DFT results

formula	symmetry	functional	result
tetragonal tungsten oxytetrabromide (WOBr4)	I4, no. 79	HSE06 with spin-orbit coupling	uniaxial spin fraction at the CB edge (HSE06) 50 %; HSE06 spin-splitting energy ΔE at the CBM 14 meV; HSE06+SOC band gap 1.57 eV; fraction of the valence-band-edge spin texture along a single axis (HSE06) 100 %; valence-band-edge spin splitting calculated with HSE06 8 meV; HSE06 k-linear spin-splitting coefficient at the CBM 0.27 eV Å
hexagonal Th3Be2Si3H	P-62m, no. 189	DFT (PBEsol)	Allen–Dynes logarithmic average frequency 22.6 meV; twice the first moment of the Eliashberg function α²F(ω) 310 meV²
Lu2NiSn6	Cmmm	DFT (r2SCAN)	E_f -0.30 eV/atom
tetragonal LiPtSi4	I4/mcm, no. 140	DFT (r2SCAN)	E_f -0.13 eV/atom